Simulation summary

| formula | system | method | remark | result |
|---|---|---|---|---|
| ZnO in the P63mc structure containing 5.9×10²⁰ strontium impurities per cubic centimeter on 1.39% of the zinc lattice positions | without spin-orbit coupling, periodic arrangement of neutral dopant atoms, undoped bulk r2SCAN cell dimensions | TASK on r2SCAN geometries | not checked against measurements | M_rms·V_cell for dopant scattering of electrons (q = 0.40 Å⁻¹, states 0.54 eV from E_c) 68 eV Å³ |
| P63mc AlN containing 1.3×10²¹ cm⁻³ of Te_N substitutional defects (2.78% of N sites) | neutral dopants in periodic images, cell of undoped host at r2SCAN, C_s, no SOC | r2SCAN meta-GGA | not checked against measurements | M_rms·V_cell for dopant scattering of electrons (q = 0.63 Å⁻¹, states 0.80 eV from E_c) 69 eV Å³ |